First-principles data

Compound & Symmetry & Theory & Result \\
\hline
orthorhombic O$_9$P$_2$SrV$_2$ & Pnma, no. 62 & r2SCAN+U and HSE06 & electronic dielectric constant 3.17; ionic permittivity 6.14; refr. index 1.78; birefringence δ 0.050; reflectance R (hν < E$_g$) 0.079; high-frequency polarizability α$_∞$ 17.6 Å³ per formula unit \\
triclinic Ag$_2$BaGeSSe$_3$ & P1, no. 1 & HSE06 & electronic dielectric constant 6.37; refr. index 2.52; birefringence δ 0.213; reflectance R (hν < E$_g$) 0.187; high-frequency polarizability α$_∞$ 31.3 Å³ per formula unit \\